{"formula": "Zr2TiAg", "sg": "P4/mmm", "case": "on the lattice of Zr2TiCu", "xc": "GGA-PBEsol", "lowest optical-branch frequency at the BZ center (negative for an imaginary mode) [cm-1]": 118.7}
{"formula": "LaRh2Zn3", "sg": "P6/mmm", "case": "+2% uniaxial strain along [1-100], other dimensions held", "xc": "HSE", "lowest optical-branch frequency at the BZ center (negative for an imaginary mode) [cm-1]": 81.71}
{"formula": "NbMo2RuN4", "sg": "P3m1", "xc": "PET-MAD-S 1.6 (machine-learned potential)", "enthalpy of formation [eV atom⁻¹]": -0.5}
{"formula": "PbHg2TeSSe", "sg": "P2_1", "case": "in the CdHg2TeSSe lattice", "xc": "PET-MAD-S 1.6 (machine-learned potential)", "remark": "without LO-TO splitting", "maximum zone-center phonon frequency (no LO-TO splitting) [cm-1]": 315}